Computed values

When tetragonal Fe4RuSi7 (space group #139) (close pair) is calculated with r2SCAN, the shortest Ru–Ru distance is 2.129 Å.
We ran r2SCAN on orthorhombic Mn7RuN8 (space group #69) (close pair) (remark: not the ground state) and found that its shortest Ru–Ru distance is 3.110 Å.